Computed values

orthorhombic CeCsSeF2 (Cmcm) by r2SCAN+rVV10 -> electronic density of states at the Fermi level N(E_F) 0.19 per eV per atom
monoclinic ZnAgLa (C2/m) by r2SCAN -> electronic density of states at the Fermi level N(E_F) 0.69 per eV per atom
orthorhombic Au3Pd (Pmmn) by r2SCAN -> electronic density of states at the Fermi level N(E_F) 0.28 per eV per atom
monoclinic La6As2Te3Se (C2/m) by r2SCAN+rVV10 -> electronic density of states at the Fermi level N(E_F) 0.42 per eV per atom
Hf2MoZn (P4/mmm) by r2SCAN -> electronic density of states at the Fermi level N(E_F) 0.81 per eV per atom
Co2Pd4As3 (Amm2) by r2SCAN -> electronic density of states at the Fermi level N(E_F) 0.32 per eV per atom
hexagonal ZnIr3Mg2 (P63/mmc) by r2SCAN -> electronic density of states at the Fermi level N(E_F) 0.64 per eV per atom
Y2AgBi4 (P-4m2) by r2SCAN+rVV10 -> electronic density of states at the Fermi level N(E_F) 0.44 per eV per atom
Y5Rh2Ge (I4/mcm) by r2SCAN -> electronic density of states at the Fermi level N(E_F) 0.88 per eV per atom
monoclinic PuTh2Cs3Se6 (C2/m) by r2SCAN+rVV10 -> electronic density of states at the Fermi level N(E_F) 0.39 per eV per atom
BaFe2Al9 (P6/mmm) by r2SCAN -> electronic density of states at the Fermi level N(E_F) 0.46 per eV per atom
tetragonal CrMoNb2 (P4/mmm) by r2SCAN -> electronic density of states at the Fermi level N(E_F) 0.79 per eV per atom
tetragonal GaIn2Au4Ba2 (I4/mmm) by r2SCAN -> electronic density of states at the Fermi level N(E_F) 0.43 per eV per atom
GdIrSi (Pnma) by r2SCAN -> electronic density of states at the Fermi level N(E_F) 0.33 per eV per atom
triclinic Ga2In5 (P-1) by r2SCAN -> electronic density of states at the Fermi level N(E_F) 0.38 per eV per atom
tetragonal FeMn4Nb5 (P4/mmm) by r2SCAN -> electronic density of states at the Fermi level N(E_F) 0.51 per eV per atom